[DFT (PBEsol)] Mn3FePt2Ni6 (Pmm2): formation energy = -0.1 eV per atom
[TM] Zr8C4O (P-4m2) (remark: doubtful: it includes the strain energy of another functional's geometry): formation energy = -1.1 eV per atom
[DFT (r2SCAN)] Sc2NiAlO6 (R3): formation energy = -3.0 eV per atom
[DFT (r2SCAN)] ScZn3AlO6 (R3m) (remark: doubtful: it includes the strain energy of another functional's geometry): formation energy = -2.5 eV per atom
[DFT (PBEsol)] LuNiAl2 (Cmcm): formation energy = -0.7 eV per atom
[DFT (PBEsol)] BaRhSeO6 (P312): formation energy = -1.4 eV per atom
[DFT (LDA)] In2PbC (P63/mmc): formation energy = 0.6 eV per atom
[DFT (r2SCAN)] Nb2Cr3 (I4/mmm): formation energy = 0.2 eV per atom